According to GW (G₀W₀@r²SCAN), trigonal KZnInCl6 (space group P312, no. 149) has a calculated band gap of 6.5 eV.
According to r2SCAN, rhombohedral In3Al4As4Bi3 (space group R3m, no. 160) (under 4 GPa) has a calculated band gap of 0.0 eV.
According to HSE06, monoclinic Sr2Bi2O7 (space group C2/m, no. 12) (fixed Sr2V2O7 cell) has a calculated band gap of 2.5 eV.
According to sX-LDA, Sr2ZnO3 (space group P-3m1) has a calculated band gap of 4.3 eV.
At the PBEsol level, IrNiCu2 (space group C2/m) (+1% biaxial strain in the (100) plane) shows a calculated band gap of 0.0 eV.
According to RS-DDH, orthorhombic CaPb2Te2Se (space group Immm, no. 71) has a calculated band gap of 1.5 eV.
At the revM06 level, trigonal LaGeTe3 (space group P-31m, no. 162) (fixed LaSiTe3 cell) shows a calculated band gap of 2.7 eV.
According to SG4, trigonal Cs2NiTeO6 (space group P-3m1, no. 164) (under 8 GPa) has a calculated band gap of 1.4 eV.
At the r2SCAN level, tetragonal Fr2PdF5 (space group P4/mmm, no. 123) (-0.5% (001) biaxial strain) shows a calculated band gap of 0.0 eV.
According to r²SCAN+rVV10, orthorhombic Sc4O (space group Cmce, no. 64) has a calculated band gap of 0.0 eV.
According to WC, orthorhombic PtPd3Ni2Si3 (space group Amm2, no. 38) (+1.5% (001) biaxial strain) has a calculated band gap of 0.0 eV.
At the PBEsol level, rhombohedral Pd2Se3 (space group R-3, no. 148) (fixed Pd2Te3 cell) shows a calculated band gap of 0.0 eV.
At the LDA (VWN) level, tetragonal Sr2RuPt3Si4 (space group P-4m2, no. 115) shows a calculated band gap of 0.0 eV.
At the GW (G₀W₀@HSE06) level, tetragonal Cs2BaSrTe2F2 (space group P4mm, no. 99) (under 6 GPa) shows a calculated band gap of 2.6 eV.
At the evGW@r²SCAN level, orthorhombic Ba3ZrTi2O9 (space group Cmmm, no. 65) (under 6 GPa) shows a calculated band gap of 4.5 eV.
At the rVV10 level, rhombohedral Sn2Se3 (tin sesquiselenide) (space group R-3m, no. 166) (fixed Sn2Te3 cell) shows a calculated band gap of 0.0 eV.
According to HSE06+D3(BJ), monoclinic C6N6Se3 (space group P21/m, no. 11) has a calculated band gap of 0.9 eV.
At the v2-sregTM level, trigonal V3S2Te4 (space group P3m1, no. 156) (ferromagnetic) shows a calculated band gap of 0.0 eV.
At the TASK level, trigonal Ti6Al2O (space group P-3m1, no. 164) (under 3 GPa) shows a calculated band gap of 0.0 eV.
At the rSCAN level, hexagonal CsNbCl3 (space group P63/mmc, no. 194) (fixed CsVCl3 cell) shows a calculated band gap of 0.0 eV.
At the LDA level, VCo3 (space group Pm-3m) (+1% biaxial strain in the (111) plane) shows a calculated band gap of 0.0 eV.
At the GW (G₀W₀@r²SCAN) level, tetragonal K2NaGeOF5 (space group I4mm, no. 107) ((110) in-plane biaxial strain of +2.25%, no out-of-plane cell relaxation) shows a calculated band gap of 7.1 eV.
According to RS-DDH, hexagonal He (helium) (space group P63/mmc, no. 194) has a calculated band gap of 26.2 eV.
According to r2SCAN, tetragonal YMn2Sn2 (space group I4/mmm, no. 139) (remark: not the ground state) has a calculated band gap of 0.0 eV.